## Cd3S2Se (P-3m1, #164), (11-20) face, 7.7 Å film
r²SCAN results
computed Eg: 0.6 eV

## rock-salt ScN (Fm-3m, #225), (001) face, 11.2 Å film
LDA results
work function φ: 3.9 eV

## ordered Hf0.5Zr0.5N (I4_1/amd, #141)
PET-OMat-S (machine-learned potential) results
remark: without LO-TO splitting
maximum zone-center phonon frequency (no LO-TO splitting): 487 cm^-1

## ordered W0.5Mo0.5Si2 (Cmmm, #65), (100) face, 11.2 Å film
PBEsol results
work function φ: 4.3 eV

## AlB2N3 (Imm2, #44), (100) face, 6.8 Å film
LAK results
CBM depth below vacuum: 3.0 eV

## ZrTi2C (P6_3/mmc, #194), (11-20) face, 7.6 Å film
PBEsol results
work function φ: 3.3 eV

## Cd2TiSnO6 (R3, #146), Sb substitutional on Cd (Sb_Cd) (site 1 of 2), 1 in 8
LDA results
computed largest energy gap near the Fermi level: 1.483 eV
computed HOMO-LUMO gap: 0.000 eV

## Ga3Al3As3SbP2 (P31m, #157)
MACE-MPA-0+D3(BJ) (machine-learned potential) results
formation enthalpy: -0.4 eV per atom